r2SCAN+U gives CaCu(SeO3)2 (space group C2/c) a shear modulus of 27 GPa and a Young's modulus E of 71 GPa.

r²SCAN predicts that TiMo2Si6 (space group C222) has a shear modulus of 156 GPa and a Young's modulus E of 370 GPa.

r²SCAN predicts that Th6N5 (space group C2/m) has a shear modulus of 73 GPa and a Young's modulus E of 187 GPa.

r²SCAN predicts that Mn2CrI4Br2 (space group C2/m) has a shear modulus of 7 GPa and a Young's modulus E of 19 GPa.